Crystal & Symmetry & Case & Method & Remark & Result \\
\hline
HfZr4MoN6 & No. 156 & - & WC & - & electronic DOS in a window of about ±0.4 eV centered on the Fermi energy 0.411 states/eV per atom \\
BaMg2Ga6 & No. 71 & - & SOGGA & - & electronic DOS in a window of about ±0.4 eV centered on the Fermi energy 0.335 states/eV per atom \\
WPd12 & No. 204 & substitutional Co on the Pd site (Co_Pd), substituted fraction x = 1/24 & HSE & - & electronic DOS in a window of about ±0.4 eV centered on the Fermi energy 0.542 states/eV per atom; spin polarisation in the vicinity of the Fermi level -4.87 %; net magnetic moment of the simulation cell (spin only) 3.263 Bohr magnetons; highest spin moment of any atom 2.650 Bohr magnetons \\
UNi4Zn & No. 216 & - & GGA-PBEsol & - & electronic DOS in a window of about ±0.4 eV centered on the Fermi energy 1.355 states/eV per atom \\
Mg2Cd2S3Te & Cmmm & neutral S vacancy (next to 2 Cd and 4 Mg), 32-atom cell & GGA-PBEsol & - & electronic DOS in a window of about ±0.4 eV centered on the Fermi energy 0.115 states/eV per atom \\
IrAgBi2O8 & No. 10 & - & vdW-DF2 & - & electronic DOS in a window of about ±0.4 eV centered on the Fermi energy 0.539 states/eV per atom \\
Zr4GaC2 & Cmcm & neutral Ga vacancy, 42-atom cell & r²SCAN-L & - & electronic DOS in a window of about ±0.4 eV centered on the Fermi energy 0.568 states/eV per atom \\
NbMo3Se6Te2 & No. 156 & neutral Te vacancy (V_Te) (site 2 of 2), 36-atom supercell & r²SCAN & - & electronic DOS in a window of about ±0.4 eV centered on the Fermi energy 0.261 states/eV per atom \\
Sn2Si4CGe5 & No. 146 & substitutional Sb on the Sn site (Sb_Sn) (next to 4 Ge), Sb doping level: 25% & r²SCAN & - & electronic DOS in a window of about ±0.4 eV centered on the Fermi energy 0.233 states/eV per atom \\
Ba2LaPd4Sn3 & No. 21 & - & optPBE-vdW & - & electronic DOS in a window of about ±0.4 eV centered on the Fermi energy 0.632 states/eV per atom \\
Y6PdBi2 & No. 157 & neutral Bi vacancy (V_Bi), 27-atom supercell & r²SCAN+rVV10+SOC & - & electronic DOS in a window of about ±0.4 eV centered on the Fermi energy 1.187 states/eV per atom \\
HfV8Mo3 & No. 156 & neutral Mo vacancy (Vac_Mo) (next to 4 Mo and 12 V), 36-atom supercell & r²SCAN+SOC & - & electronic DOS in a window of about ±0.4 eV centered on the Fermi energy 1.019 states/eV per atom \\
Sc3Ni7P4 & C2/m & Mn substituting for Ni (site 2 of 4), 1 in 14 & r²SCAN & - & electronic DOS in a window of about ±0.4 eV centered on the Fermi energy 0.522 states/eV per atom; spin polarisation in the vicinity of the Fermi level 3.37 %; net magnetic moment of the simulation cell (spin only) 4.514 Bohr magnetons; highest spin moment of any atom 3.345 Bohr magnetons \\
hexagonal magnesium diboride & - & substitutional Cu on the Mg site (Cu_Mg), Cu doping level: 12.5% & r²SCAN & - & electronic DOS in a window of about ±0.4 eV centered on the Fermi energy 0.208 states/eV per atom \\
RuAl5 & I4/mcm & Pt substituting for Ru, 1 in 8 & r²SCAN & - & electronic DOS in a window of about ±0.4 eV centered on the Fermi energy 0.385 states/eV per atom \\
SrAuZnSi2 & No. 119 & - & HISS & - & electronic DOS in a window of about ±0.4 eV centered on the Fermi energy 0.180 states/eV per atom \\
V2CoOs & No. 123 & - & DFT-LDA & - & electronic DOS in a window of about ±0.4 eV centered on the Fermi energy 1.222 states/eV per atom; spin polarisation in the vicinity of the Fermi level 5.46 %; highest spin moment of any atom 1.155 Bohr magnetons; orbital magnetic moment μL of the most magnetic species 0.054 Bohr magnetons; ΔE_mix vs. Pm-3m VCo and Pm-3m VOs -19.38 meV atom⁻¹ \\
YPdAl5 & No. 123 & - & SG4 & - & electronic DOS in a window of about ±0.4 eV centered on the Fermi energy 0.317 states/eV per atom \\
Nb4TeSe3S4 & Pm & - & rVV10 & - & electronic DOS in a window of about ±0.4 eV centered on the Fermi energy 0.745 states/eV per atom; ΔE_mix vs. R3m NbSeS and R3m NbTeS -2.738 meV atom⁻¹ \\
SrW4O12 & Im-3m & neutral H interstitial, 34-atom cell & optB88-vdW & doubtful: the cell's symmetry or starting geometry may have kept it from a lower structure & electronic DOS in a window of about ±0.4 eV centered on the Fermi energy 0.209 states/eV per atom \\
BaCaAu2 & P4/mmm & Sr substituting for Ba, 1 in 8 & HSE & - & electronic DOS in a window of about ±0.4 eV centered on the Fermi energy 0.574 states/eV per atom \\
Nb3Ni & Pm-3n & Co substituting for Ni, 1 in 8 & r²SCAN-L & - & electronic DOS in a window of about ±0.4 eV centered on the Fermi energy 1.129 states/eV per atom \\
MgSc3S & No. 221 & - & DFT-LDA & - & electronic DOS in a window of about ±0.4 eV centered on the Fermi energy 0.892 states/eV per atom; Voigt–Reuss–Hill shear modulus 51.00 GPa; E_Hill 125.7 GPa; C11 189.9 GPa; C12 22.56 GPa; C44 36.18 GPa \\
IrCo3Te8 & No. 12 & - & r²SCAN & - & electronic DOS in a window of about ±0.4 eV centered on the Fermi energy 0.519 states/eV per atom \\
SrSn4 & C2/c & - & HSE & - & electronic DOS in a window of about ±0.4 eV centered on the Fermi energy 0.413 states/eV per atom \\
δ-chromium & - & substitutional Pb atom (Pb_Cr) (14-fold site), substituted fraction x = 1/32 & rev-vdW-DF2 & - & electronic DOS in a window of about ±0.4 eV centered on the Fermi energy 0.926 states/eV per atom \\
Cu2GaAl3 & No. 115 & - & GGA-PBEsol & - & electronic DOS in a window of about ±0.4 eV centered on the Fermi energy 0.283 states/eV per atom \\
Sr2Pt4AlSi3 & No. 115 & neutral Pt vacancy (V_Pt) (site 1 of 3), 30-atom supercell & r²SCAN & - & electronic DOS in a window of about ±0.4 eV centered on the Fermi energy 0.474 states/eV per atom \\
CuAl2-type iron digermanide & - & substitutional Pd on the Ge site (Pd_Ge), substituted fraction x = 1/16 & HSE & - & electronic DOS in a window of about ±0.4 eV centered on the Fermi energy 0.294 states/eV per atom; spin polarisation in the vicinity of the Fermi level 1.46 %; net magnetic moment of the simulation cell (spin only) 18.19 Bohr magnetons; highest spin moment of any atom 2.798 Bohr magnetons \\
Ti2ZnN MAX phase & - & - & r²SCAN+SOC & - & electronic DOS in a window of about ±0.4 eV centered on the Fermi energy 0.494 states/eV per atom \\
Ti3Ta3Ge4 & C2 & Si substituting for Ge (site 2 of 3), 1 in 12 & r²SCAN & - & electronic DOS in a window of about ±0.4 eV centered on the Fermi energy 0.356 states/eV per atom \\
trivanadium tetrasulfide (V3S4) & No. 176 & substitutional Cl on the S site (Cl_S) (4-fold site), substituted fraction x = 1/16 & HISS & - & electronic DOS in a window of about ±0.4 eV centered on the Fermi energy 0.107 states/eV per atom \\